Simulation summary

## Rh(CH2CHCH2)(CO)2* → Rh(CH2CHCH2)(CO)* + CO* on NH-precovered Rh(111) (6.0 NH/nm²), supercell area of 1.01 nm²
r²SCAN+rVV10//rev-vdW-DF2 results
remark: the same calculation in rev-vdW-DF2 missed its lab check on clean surfaces' barriers; the layer rearranges into a higher form than its reference, and a lower one may exist; the slab's lower magnetic state isn't used
energy barrier for the surface reaction from the adsorbed initial state: 0.10 eV
apparent activation barrier, referenced to the gas-phase reactant: -2.76 eV
transition-state destabilisation relative to the clean surface, both energies referenced to the gas (positive = less stable): 0.78 eV

## CH3CH(CH3)OH* → CH3CH(CH3)O* + H* on Mo(110) precovered with 10.7 F/nm², supercell area of 1.12 nm²
RPBE//rev-vdW-DF2 results
remark: the layer has a lower arrangement that the search missed; the barrier may be too high, as the path starts above the reactants' lowest state
energy barrier for the surface reaction from the adsorbed initial state: 0.94 eV
transition-state destabilisation relative to the clean surface, both energies referenced to the gas (positive = less stable): 0.14 eV

## IrCl(CO)3* → Ir(CO)3* + Cl* on Ir(111) precovered with 7.8 O/nm², supercell area of 1.03 nm²
r²SCAN+rVV10//rev-vdW-DF2 results
remark: the same calculation in rev-vdW-DF2 missed its lab check on clean surfaces' barriers
energy barrier for the surface reaction from the adsorbed initial state: 0.83 eV
apparent activation barrier, referenced to the gas-phase reactant: -1.69 eV
transition-state destabilisation relative to the clean surface, both energies referenced to the gas (positive = less stable): 2.07 eV

## reaction Ru(CH3)Cp(CO)2* → Ru(cyclo[CCHCHCHCH])(CH3)(CO)2* + H* on Ru(0001) precovered with 7.5 CO per nm², supercell area of 1.59 nm²
optB88-vdW//rev-vdW-DF2 results
remark: the same calculation in rev-vdW-DF2 missed its lab check on clean surfaces' barriers
energy barrier for the surface reaction from the adsorbed initial state: 0.78 eV
apparent activation barrier, referenced to the gas-phase reactant: -1.44 eV
transition-state destabilisation relative to the clean surface, both energies referenced to the gas (positive = less stable): 0.89 eV